[rev-vdW-DF2] CH2C(CH2)NH2* → CH2C(CH2)NH* + H* on the Si-terminated CoSi2(111) surface (remark: this method missed its lab check): activation barrier relative to the adsorbed reactant = 0.92 eV
[rev-vdW-DF2] CH3F* → CH3* + F* on Ni/Si-terminated NiSi(111) (remark: this method missed its lab check; a structure isn't fully relaxed): activation barrier relative to the adsorbed reactant = 0.41 eV, E_TS − E(gas-phase reactant) = 0.16 eV
[optB88-vdW//rev-vdW-DF2] elementary step CCCHCCC* + * → CHCCC* + C2* on Mo(321) (remark: the same calculation in rev-vdW-DF2 missed its lab check): activation barrier relative to the adsorbed reactant = 0.84 eV
[r2SCAN+rVV10//rev-vdW-DF2] Si2H6* → SiH3SiH2* + H* on the Sc/Si-terminated ScSi(010) surface (lattice constants c < a < b) (remark: the same calculation in rev-vdW-DF2 missed its lab check): activation barrier relative to the adsorbed reactant = 0.27 eV, E_TS − E(gas-phase reactant) = -1.66 eV
[r2SCAN+rVV10//rev-vdW-DF2] RuOF* → RuF* + O* on Ru(0001) precovered with 5.9 N/nm², 1.02 nm² cell (remark: the same calculation in rev-vdW-DF2 missed its lab check on clean surfaces' barriers): activation barrier relative to the adsorbed reactant = 0.28 eV, E_a of the reverse step, with the products adsorbed apart as the reference = 0.64 eV, ΔE_TS relative to the clean surface (gas-phase reference for both) = 1.00 eV
[r2SCAN+rVV10//rev-vdW-DF2] the reaction AlH3(N(CH3)3)* → AlH3* + N(CH3)3* on Al/Ni-terminated NiAl(110) precovered with 1.8 (Cp) per nm², 1.64 nm² cell (remark: the same calculation in rev-vdW-DF2 missed its lab check on clean surfaces' barriers; only an estimate, as no saddle converged): activation barrier relative to the adsorbed reactant = 1.12 eV, E_TS − E(gas-phase reactant) = -1.08 eV
[r2SCAN+rVV10//rev-vdW-DF2] SiClI2* → SiI2* + Cl* on the Si-terminated NbSi2(10-12) surface (remark: the same calculation in rev-vdW-DF2 missed its lab check): activation barrier relative to the adsorbed reactant = 0.38 eV
[rev-vdW-DF2] cleavage of a bond to H in BH2N(C(CH3)(NCH3))(CH3)* forming BHN(C(CH3)(NCH3))(CH3)* and H* on rhodium (111) (remark: this method missed its lab check): activation barrier relative to the adsorbed reactant = 0.03 eV, E_TS − E(gas-phase reactant) = -2.78 eV
[RPBE//rev-vdW-DF2] the reaction CH3NCH* → CH2NCH* + H* on Al-terminated θ-CuAl2(001): activation barrier relative to the adsorbed reactant = 0.96 eV
[r2SCAN+rVV10//rev-vdW-DF2] Al(CH3)BrCl* → Al(CH3)Br* + Cl* on Al/Sc-terminated Al3Sc(111) (remark: the same calculation in rev-vdW-DF2 missed its lab check): activation barrier relative to the adsorbed reactant = 0.19 eV, E_TS − E(gas-phase reactant) = -1.73 eV
[rev-vdW-DF2] the reaction SiH3SiH2SiH2* → SiH2SiH2* + SiH3* on Si-terminated hexagonal MoSi2(10-11) (remark: this method missed its lab check; a bond is so stretched that an adsorbate may be little more than its pieces; only an estimate, as no saddle converged; further bonds break past the saddle): activation barrier relative to the adsorbed reactant = 0.79 eV
[optB88-vdW//rev-vdW-DF2] AlH(CH3)2Cl* → Al(CH3)2Cl* + H* on Al/Rh-terminated RhAl(110) (remark: the same calculation in rev-vdW-DF2 missed its lab check; a bond is so stretched that an adsorbate may be little more than its pieces): activation barrier relative to the adsorbed reactant = 0.01 eV
[RPBE//rev-vdW-DF2] reaction Ti(N(CH3)2)2(Cp)* → Ti(N(CH3)2)2* + (Cp)* on Al-terminated Al3Ti(110) (remark: the saddle has no imaginary mode on a rigid slab; a much lower path may exist; DFT didn't follow the whole path): activation barrier relative to the adsorbed reactant = 1.59 eV
[r2SCAN+rVV10//rev-vdW-DF2] surface reaction SiF3CH3(ads) → SiF2CH3(ads) + F(ads) on C49-TiSi2(021) with Si termination (lattice parameters a < c < b) (remark: the same calculation in rev-vdW-DF2 missed its lab check; DFT didn't follow the whole path): activation barrier relative to the adsorbed reactant = 0.68 eV, E_TS − E(gas-phase reactant) = 0.38 eV
[r2SCAN+rVV10//rev-vdW-DF2] SiBr2(ads) → SiBr(ads) + Br(ads) on TiSi(210) (Si termination, b < c < a setting) (remark: the same calculation in rev-vdW-DF2 missed its lab check): activation barrier relative to the adsorbed reactant = 0.19 eV, E_TS − E(gas-phase reactant) = -2.65 eV
[optB88-vdW//rev-vdW-DF2] CH3C(CH2)O* → CH3C(CH)O* + H* on N/Ti-terminated TiN(100) (remark: the same calculation in rev-vdW-DF2 missed its lab check): activation barrier relative to the adsorbed reactant = 1.40 eV
[RPBE//rev-vdW-DF2] the reaction CH3CO* → CH3* + CO* on Ir(211): activation barrier relative to the adsorbed reactant = 0.89 eV
[RPBE//rev-vdW-DF2] conversion of (acac)Al(N(CH3)2)2* to (acac)Al(N(CH3)2)* plus N(CH3)2* on IrAl(110) terminated by both Al and Ir atoms, acac: acetylacetonate (remark: the reactant is unbound in this method, so this means little): activation barrier relative to the adsorbed reactant = 0.69 eV
[r2SCAN+rVV10//rev-vdW-DF2] reaction Al(C2H5)(EtCp)* → Al(C2H5)* + (EtCp)* on Al/Co-terminated CoAl(110) (remark: the same calculation in rev-vdW-DF2 missed its lab check; the program warned about an electronic state; the saddle has no imaginary mode on a rigid slab; the energy of spin polarization is rev-vdW-DF2's; the slab's lower magnetic state isn't used): activation barrier relative to the adsorbed reactant = 0.59 eV
[r2SCAN+rVV10//rev-vdW-DF2] decomposition of surface-bound CO2 to CO* and O* on Ru/Si-terminated CsCl-type RuSi (110) (remark: the same calculation in rev-vdW-DF2 missed its lab check): activation barrier relative to the adsorbed reactant = 0.27 eV, E_TS − E(gas-phase reactant) = 0.04 eV
[r2SCAN+rVV10//rev-vdW-DF2] SiClF3* → SiClF2* + F* on the Si-terminated TaSi2(10-12) surface (remark: the same calculation in rev-vdW-DF2 missed its lab check; the saddle is mainly another motion than the bond's breaking): activation barrier relative to the adsorbed reactant = 0.66 eV, E_TS − E(gas-phase reactant) = 0.35 eV
[rev-vdW-DF2] SiH2I* dissociation to SiHI* + H* on Si-terminated IrSi(011) (cell axes ordered b < a < c) (remark: this method missed its lab check): activation barrier relative to the adsorbed reactant = 0.21 eV
[r2SCAN+rVV10//rev-vdW-DF2] the reaction cyclo[CH2CH2CH2CH2CHCH]* → cyclo[CH2CH2CH2CHCHCH]* + H* on W(110) (remark: the same calculation in rev-vdW-DF2 missed its lab check): activation barrier relative to the adsorbed reactant = 0.26 eV, E_TS − E(gas-phase reactant) = -1.98 eV
[optB88-vdW//rev-vdW-DF2] reaction Al(N(CH3)2)3F* → Al(N(CH3)2)2F* + N(CH3)2* on Al-terminated γ-TiAl(110) (remark: the same calculation in rev-vdW-DF2 missed its lab check): activation barrier relative to the adsorbed reactant = 0.60 eV
[optB88-vdW//rev-vdW-DF2] the reaction CH3CCHC* → CH2CCHC* + H* on Co(0001) (remark: the same calculation in rev-vdW-DF2 missed its lab check): activation barrier relative to the adsorbed reactant = 0.52 eV
[RPBE//rev-vdW-DF2] Ta(NH3)I4* dissociation to Ta(NH2)I4* + H* over ε-TaN(10-11) with N termination (remark: only an estimate, as no saddle converged; further bonds break past the saddle): activation barrier relative to the adsorbed reactant = 0.88 eV
[rev-vdW-DF2] WOI* → WO* + I* on the Si-terminated tetragonal WSi2(112) surface (remark: this method missed its lab check; the surface itself rearranges): activation barrier relative to the adsorbed reactant = 0.56 eV
[rev-vdW-DF2] reaction SiO* → O* + Si* on Si-terminated Mo3Si(110) (remark: this method missed its lab check): activation barrier relative to the adsorbed reactant = 0.72 eV, E_TS − E(gas-phase reactant) = -1.97 eV
[r2SCAN+rVV10//rev-vdW-DF2] the reaction Zn(iPr-amd)* → Zn* + iPr-amd* on Cu(111), iPr-amd: N,N'-diisopropylacetamidinate (remark: the same calculation in rev-vdW-DF2 missed its lab check; the saddle has no imaginary mode on a rigid slab): activation barrier relative to the adsorbed reactant = 0.51 eV